| Formula | Space group | Method | E_form [eV/atom] |
|---|---|---|---|
| BaAlGaPo4 | I222, orthorhombic | vdW-DF-cx | -0.6 |